{"formula": "a-Ga-Zn-O (cation ratio Ga:Zn = 1:5)", "case": "Ga atom (with a share of the trapped electrons; neighbours O at 1.83, 1.88 and 1.97 Å; nearest metal Ga at 2.42 Å; 1.53 Å from the defect) at an O vacancy (charge 0; the missing O was bonded to 2 Ga and 1 Zn; nearest metals Ga at 1.3 Å, Ga at 1.5 Å, Zn at 2.6 Å, Zn at 3.1 Å and Zn at 3.1 Å)", "xc": "r2SCAN", "remark": "a learned potential made the glass", "change in atomic-sphere s occupancy Δns (same atom, with the defect minus without)": 0.08}